When a vacancy on the C site near the interface of SiO₂ on the polar faces of 4H-polytype SiC, model 3 (4H-SiC(0001̄) C face against SiO₂, interface 2, 5.8 Å into the 4H-SiC, 4 Si nearest neighbours) is calculated with TASK (remark: one site in one model; a metastable level in HSE06; the same calculation in HSE06 missed its lab check), the trap energy E_T − E_V for the 0/-1 transition, with E_V of 4H-SiC is 2.58 eV and the trap energy E_T − E_V for the -1/-2 transition, with E_V of 4H-SiC is 2.29 eV.